{"compound": "interstitial O in the HfO2/Ge(001) interface region", "system": "0.5 Å into the Ge from interface 1, the upper (001) face of Ge against HfO2, bonded to 2 Ge at charge +2, bonded to 1 Ge + 1 Hf at charge -2, Fermi level at the VBM of Ge, against O2 molecules", "method": "hybrid DFT (HSE06)", "remark": "one site in one model; the defect moves or rebonds away from this site; its depth differs with its charge; not checked against measurements", "E_f (q = -1) [eV]": -1.35, "E_f (q = -2) [eV]": -1.09}